[RPBE//rev-vdW-DF2] Mo3Si (Pm-3n), (210) surface, outer planes as cut: Mo4Si/Mo/Si/Mo at depths of 0.0/0.5/1.1/1.6 Å (remark: not checked against measurements): work function = 4.28 eV
[transition-state theory on ωB97M-V//r2SCAN+rVV10] amorphous HfO2 with 6.7 OH per nm², reaction O-H* + HfCp(NMe2)3 → O-Hf(C5H5)(NMe2)2* + HNMe2 (HfCp(NMe2)3 = (cyclopentadienyl)tris(dimethylamido)hafnium) at a full inhibitor layer of 1,3-dimethylimidazol-2-ylidene (bound by IMe + H* → C5H9N2*; 0.8 per nm²), 1.19 nm² cell, gas at 10 Pa (remark: not checked against measurements; from a constrained structure, not a true saddle; one patch of a glass that a learned potential made; the rate leaves out the wait in a deeper state, so may be far too fast; the top may be a constrained point on the way into the layer; with estimated vibrations): Arrhenius activation energy of the reaction from the adsorbed state (250 °C) = 0.42 eV, log10 of the rate constant of the reaction from the adsorbed state in s⁻¹ (250 °C) = 9.1, log10 of the reverse rate constant in s⁻¹ (250 °C) = -3.0, log10 of the reaction probability per collision (250 °C) = -1.8
[HISS] an Al dangling bond (backed by three N) near the interface of Si3N4 on the polar faces of Al0.25Ga0.75N, 0.7 Å into the Al0.25Ga0.75N from interface 1, the metal face, (0001), of Al0.25Ga0.75N against Si3N4, total charge 0, reaction: among the atoms of Al-H + HF, a step that breaks Al-H and N-H and forms H-H (remark: one path at one site in one model; not checked against measurements): reaction energy (final less initial state) = -0.20 eV
[HSE06 (partly with r2SCAN force constants) + T-matrix and Boltzmann transport] cubic BAs (F4̄3m, #216), Sb at the B position, charge state +2, free-carrier scattering neglected (remark: the same calculation in r2SCAN missed its lab check on dopants that give free carriers; from a small supercell, whose images affect the defect strongly): lattice thermal conductivity at 300 K (1e17 defects/cm³) = 1590 W/(m K), lattice thermal conductivity at 300 K (1e18 defects/cm³) = 1310 W/(m K), lattice thermal conductivity at 300 K (1e19 defects/cm³) = 580 W/(m K), lattice thermal conductivity at 300 K (1e20 defects/cm³) = 151 W/(m K), lattice thermal conductivity at 300 K (1e21 defects/cm³) = 44.8 W/(m K)
[DFT-LDA] polar orthorhombic (Pca21) Hf0.5Zr0.5O2 with Sc on 6.25% of the cation sites and compensating vacancies on 1.56% of the O sites, (111) film at -2% biaxial strain, one quasi-random Hf15Zr15Sc2O63 cell, single domain, axis 1 the long one and 3 along the polarization as counted from fluorite (remark: not checked against measurements): elastic constant C11 = 433 GPa, elastic constant C22 = 410 GPa, elastic constant C33 = 395 GPa, elastic constant C23 = 147 GPa, elastic constant C13 = 155 GPa, elastic constant C12 = 196 GPa
[PBE0-D3(BJ)] gas-phase reaction InH2(NiPr2) → InH2 + NiPr2: In-N distance to the leaving ligand in the reactant = 2.024 Å, total Wiberg-Mayer bond order to the leaving ligand = 1.01, relaxed force constant of the bond that breaks = 285 N/m, Bader charge on the leaving ligand in the reactant = -0.52 e, electronic dissociation energy to unrelaxed fragments = 280 kJ/mol
[r2SCAN meta-GGA] sapphire (Al₂O₃), Ga at the Al position next to an O-site vacancy, charge 0, atom: O with 3 Al at 1.83 to 1.93 Å and 1 Ga at 2.17 Å, 2.2 Å from the defect: Bader charge of O (ground state) = -1.62 e, change in the Bader charge of O (from the perfect crystal) = 0.06 e
[optB88-vdW//rev-vdW-DF2] formation of CH₃CHCH₂* and Pt* from Pt(CH₂CHCH₂)* and H* on the Si-terminated (011) surface of PtSi (lattice constants b < a < c) (remark: this method puts whole depositions too far uphill): reaction energy (each species adsorbed separately) = 0.33 eV
[r2SCAN meta-GGA] C (Fd-3m), Li on C's site (remark: this charge state isn't settled): distance from the Li atom to its nearest neighbour, C (charge 0) = 1.75 Å, displacement of the Li atom from the lattice site (charge 0) = 0.07 Å
[DD-r2SCAN + one-dimensional multiphonon theory with HSE06 coupling] Si-I, Si vacancy next to a Si vacancy, M_tot = 0 μ_B at q = 0, M_tot = 1 μ_B at q = -1 (remark: may be a broken-symmetry spin state; the spin is unsure; from an extrapolated curve; other routes probably dominate; such values missed their lab check badly, and real capture can be far faster): direct multiphonon capture cross-section at 300 K (hole capture at charge -1) = 7e-21 cm²
[HSE06-D3(BJ)//r2SCAN+rVV10] OH-functionalized amorphous SiO₂ at 4.1 OH/nm², etch step (*O)3SiF + NH3(g) → (*O)2SiF(NH2) + *OH (NH3 breaking the Si-O back bond), 1.45 nm² slab cell, reaction at the Si with starting bonds of 1.58 Å to F and 1.60, 1.61 and 1.63 Å to O, of which the 1.61 Å one is cleaved (remark: not checked against measurements; one patch of a glass that a learned potential made; one site of one small amorphous model; the reference surface relaxed to a lower form; the surface is metastable, as it has a lower form): adsorption energy before reaction (negative if bound) = -0.67 eV, reaction energy (from the separated reactants to the product) = -0.75 eV, reaction energy (from the separated reactants to the product, at the best site found) = -0.81 eV
[a collision-limit estimate on ωB97M-V//PBE0-D3(BJ)] gas-phase reaction B(SiCl3)Cl2 → BCl2 + SiCl3 (remark: not checked against measurements): log10 of an upper bound on the high-pressure rate constant in s⁻¹ (200 °C) = -22.5, log10 of an upper bound on the high-pressure rate constant in s⁻¹ (300 °C) = -15.3, log10 of an upper bound on the high-pressure rate constant in s⁻¹ (400 °C) = -10.3
[r2SCAN+rVV10] polar orthorhombic (Pca21) ZrO2 with La on 12.5% of the cation sites and compensating vacancies on 3.12% of the O sites, stress-free, one quasi-random Zr28La4O62 cell (remark: not checked against measurements; the polar phase is strongly distorted): lattice constant a = 5.275 Å, lattice constant b = 5.140 Å, lattice constant c = 5.195 Å
[r2SCAN with spin–orbit coupling] CaTl3 (Pm-3m), r2SCAN structure: mean Fermi velocity = 11.0 ×10⁵ m/s
[r2SCAN molecular dynamics] AlN (P63mc), recoiling Al atom, wurtzite structure, bonded to 4 N, 192-atom cell at 0 K, kicked along [0.91 -0.22 -0.69 -1], 48° from pointing at a bonded neighbour, on a line that passes 0.9 Å from the N atom 4.3 Å ahead (remark: not checked against measurements): threshold displacement energy (for any lasting damage) = 41.0 eV, threshold displacement energy (for a Frenkel pair, not necessarily of the struck atom) = 41.0 eV
[LAK on r2SCAN geometries] amorphous phase of In-Ga-Zn-O with 2:1:1 cation stoichiometry, O atom (bonded to 1 In and 3 Zn; 3.54 Å from the defect) at interstitial H (charge +1; as a hydroxyl; nearest metals Zn at 2.3 Å, In at 2.6 Å, In at 2.7 Å, In at 2.9 Å and In at 2.9 Å) (remark: such values missed their lab check; a learned potential made the glass): quadrupole coupling C_Q of ¹⁷O = 3.52 MHz
[r2SCAN meta-GGA] amorphous phase of In-Ga-Zn-O with 5:1:3 cation stoichiometry, In atom (with a share of the trapped electrons; neighbours O at 2.12, 2.23, 2.25, 2.25 and 2.29 Å; nearest metal Zn at 3.07 Å; 2.61 Å from the defect) at interstitial H (charge -1; as a hydroxyl; nearest metals In at 2.5 Å, In at 2.6 Å, In at 2.6 Å, In at 2.7 Å and Zn at 3.4 Å) (remark: a learned potential made the glass; it may ionize in a larger cell; metals trap two of the electrons, and in HSE06 such forms are almost never as stable as charge +1; includes a lasting rearrangement of the glass): gain of s electrons in the atom's sphere (relative to the same atom without the defect) = 0.07
[a mean-field microkinetic model on RPBE//rev-vdW-DF2 (worse than guessing on published processes)] thermally driven atomic layer deposition of ruthenium on its own (0001) surface with O₂ dosed after Ru(cod)(CO)₃, doses: 10 Pa for 2 s then 100 Pa for 10 s, with 5 s purges, cod: 1,5-cyclooctadiene (remark: this model missed its lab check; the model has no sink for the precursor's carbon, so any that stays limits growth; no growth of Ru, with solid C favoured; that may be false, as this functional puts deposition too far uphill): net Ru growth per cycle (200 °C) = 0.00 atoms/nm², net Ru growth per cycle (300 °C) = 0.00 atoms/nm²
[B3LYP-D4/C-PCM] the third transition state in the aqueous cleavage of the Si-Ge bond of SiH(OH)2-GeH3 (a cluster model of SiGe) by HF, 3 further explicit waters, etchant at 1 mol/L, associative path; at this point: H transfer: Si-Ge distance (bond to the leaving group) = 4.462 Å, magnitude of the imaginary frequency = 368 cm-1
[rev-vdW-DF2] Al(N(CH₃)₂)2Cl/RuAl(100) (Al-terminated) (remark: this method missed its lab check on binding energies): harmonic free energy of adsorption at 10 Pa (200 °C) = -1.56 eV, harmonic free energy of adsorption at 10 Pa (300 °C) = -1.23 eV, harmonic free energy of adsorption at 10 Pa (400 °C) = -0.91 eV
[DFT-LDA] superlattice of alternating rutile TiO₂ and SiO₂ layers in the (110) orientation, 1 and 1 cation planes in turn, stress-free, space group Pmm2, the ideal rutile cell's axes a ≤ b (remark: not checked against measurements; undoped rutile TiO2 comes out much too soft): mean polar displacement of Ti along a = 0.000 Å, mean polar displacement of Ti along b = 0.000 Å, mean polar displacement of Ti along c = 0.053 Å
[ωB97X-D3(BJ)] gaseous SiMe2(CF3)⁻, singlet, anion of: dimethyl(trifluoromethyl)silicon: zero-point energy = 2.354 eV
[rev-vdW-DF2] CH₃C(O)O(ads) → CH₂C(O)O(ads) + H(ads) on the Rh(111) surface (remark: this method missed its lab check): activation barrier from the adsorbed reactant = 1.02 eV
[ωB97M-V/SMD//B3LYP-D4 with 12 explicit outer waters] [MoF₄(H₂O)₂]⁰(aq), octahedral, spin multiplicity 3: total intrinsic atomic orbital charge on the outer waters = 0.26 e